At the PBEsol ΔSCF on r²SCAN+rVV10 geometries level, a surface Si atom (bonded to 3 Co and Si, and to C of the adsorbate; level with the adsorbate-free surface's top heavy atom) beside intact adsorbed MgCp2 on adsorbate-free (111) surface of CoSi2 with Si/Co/Si as its top three atomic layers (adsorbed at an areal density of 0.91/nm²) (remark: its lab check passed, but had no case like this; partly dissociated, with a bond stretched by over 18%) shows a core-level Si 2p3/2 binding energy (from the Fermi level, calibrated to one measured line) of 99.49 eV and a core-level Si 2p3/2 binding-energy shift (relative to the substrate's own line) of -0.09 eV.
At the HSE06 ΔSCF on r²SCAN+rVV10 geometries level, a surface Si atom (bonded to 3 Si, and to Cl of the adsorbate; 0.4 Å below the adsorbate-free surface's top heavy atom) beside reacted SiCl2 (split into ClSi (on Si) and Cl (on Si)) on clean Si(100)-p(2×2) surface with asymmetric dimers (adsorbed at an areal density of 0.85/nm²) (remark: its lab check passed, but had no case like this; other products may be lower) shows a core-level Si 2p3/2 binding energy (from the vacuum level of the adsorbate-free surface, calibrated to one measured line) of 105.16 eV and a core-level Si 2p3/2 binding-energy shift (relative to the substrate's own line) of 0.87 eV.
At the PBEsol ΔSCF on r²SCAN+rVV10 geometries level, a Si atom (in C2H7NSi; bonded to H and N, and to 2 O of the surface) of the adsorbed product of the step O-H* + O-SiH(NMe2)2* → (O)2SiH(NMe2)* + HNMe2 (earlier: SiH(NMe2)3 binds at O-H and loses NMe2 as HNMe2) on amorphous SiO2 surface at a coverage of 4.1 OH per nm² (adsorbed at an areal density of 0.69/nm²) (remark: its lab check passed, but had no case like this; one small patch, and a learned potential made the glass; the surface is metastable, as it has a lower form; the product may have lower forms) shows a core-level Si 2p3/2 binding energy (from the vacuum level of the adsorbate-free surface, calibrated to one measured line) of 107.61 eV and a core-level Si 2p3/2 binding-energy shift (relative to the substrate's own line) of -0.97 eV.
At the r²SCAN ΔSCF on r²SCAN+rVV10 geometries level, a surface Si atom (bonded to 4 Ni and Si, and to F of the adsorbate; 0.1 Å above the adsorbate-free surface's top heavy atom) beside reacted SiMe3F (split into C3H9Si (on Si) and F (on Si)) on pristine NiSi(010) in the Pnma setting with b as the smallest lattice parameter (adsorbed at an areal density of 0.89/nm²) (remark: its lab check passed, but had no case like this; the thin slab distorts; the surface is metastable, as it has a lower form; other products may be lower) shows a core-level Si 2p3/2 binding energy (from the Fermi level, calibrated to one measured line) of 100.07 eV, a core-level Si 2p3/2 binding-energy shift (relative to the substrate's own line) of 0.50 eV, an initial-state part of the Si 2p3/2 shift (relative to the substrate's own line) of 0.23 eV and a final-state (screening) part of the Si 2p3/2 shift (relative to the substrate's own line) of 0.27 eV.